Simulation summary

## TiMoIr3Co3 (P-4m2)
HSE06 results
calculated band gap: 0.00 eV

## tetragonal La₂CdAl₇ intermetallic (P4mm)
HISS results
calculated band gap: 0.00 eV

## tetragonal Ga₂AlBP₄ (I4̄2m)
DD-r2SCANH results
calculated band gap: 1.94 eV

## hexagonal SrHOBr (P6₃mc)
PBEsol+D3(BJ) results
calculated band gap: 4.29 eV

## orthorhombic ordered BaMgSe₀.₅S₁.₅ (Pmm2)
DSH results
calculated band gap: 3.74 eV

## rhombohedral magnesium titanium nitride (MgTiN₂) (R3̄m), constrained to the MgZrN₂ lattice
SCAN results
calculated band gap: 0.81 eV

## monoclinic ordered Zn₀.₂₅Hg₀.₇₅Se (Cm)
r2SCAN results
calculated band gap: 0.00 eV

## orthorhombic BSe (Fmm2)
HSE06+D3 results
calculated band gap: 2.86 eV

## tetragonal In₂GaAsSb₂ (P4̄m2)
B3PW91 results
remark: doubtful: the run may have ended in a false, metastable or unconverged electronic or spin state
calculated band gap: 0.31 eV

## Ir3Mg (Cmmm)
r2SCAN results
calculated band gap: 0.00 eV

## rhombohedral CdTl₄P₄S (R3m), constrained to the CdIn₄P₄S lattice
PBEsol results
calculated band gap: 0.00 eV

## monoclinic Cu₂SnS₃, pressure: 6 GPa
HSE06 results
calculated band gap: 0.92 eV

## trigonal Ga₄N₃P (P3m1)
HSEsol results
calculated band gap: 0.00 eV

## ScGaF6 (R-3)
HSE06 results
calculated band gap: 9.23 eV

## TiWN (P31m)
HSEsol results
calculated band gap: 0.00 eV

## trigonal ordered Hf₀.₅Zr₀.₅SeTe (P3m1)
HSE06 results
remark: doubtful
calculated band gap: 0.23 eV